Computed values

## ScAlN2 (space group P4/mmm), (110) surface, 10.7 Å film
r2SCAN+D3(BJ)-ATM results
computed energy gap: 1.73 eV

## (110) zinc blende BeS surface (space group F-43m), 5.2 Å film
DFT-r2SCAN results
average nearest-neighbor distance: 2.045 Å
film thickness (nucleus to nucleus): 3.617 Å
minimum interatomic distance: 2.020 Å

## (11-20) trigonal Al2NP surface (space group P3m1), 3.5 Å film
SCAN results
remark: doubtful: it includes the strain energy of another functional's geometry
surface energy σ: 0.43 J/m²

## monoclinic Se4SnTi (space group C2/m)
PBE+D3(BJ) results
average interlayer spacing: 5.800 Å

## (001) monoclinic CuP2 surface (space group P21/c), 13.9 Å film
DFT-PBEsol results
remark: doubtful: it includes the strain energy of another functional's geometry
surface energy σ: 1.31 J/m²

## (001) monoclinic Al5Ni surface (space group P2/m), 19.4 Å film
DFT-PBEsol results
remark: doubtful: the cells may differ in a second way, such as a distortion that only some of them made, so their differences needn't come from the stated change
N(E) within ~0.2 eV of E_F: 0.392 states/eV per atom

## trigonal ordered In0.5Ga0.5N (space group P3m1)
DFT (LDA) results
unit-cell parameter a: 3.324 Å
c: 21.85 Å

## (110) cubic AlAuGa surface (space group F-43m), 8.5 Å film
DFT-PBEsol results
average nearest-neighbor distance: 2.605 Å
film thickness (nucleus to nucleus): 6.843 Å
minimum interatomic distance: 2.565 Å